Simulation summary

AlPO4 [Cc] / DD-RSH-CAM / calculated smallest vertical gap relative to the band gap E_g, both from DD-RSH-CAM 0.34 eV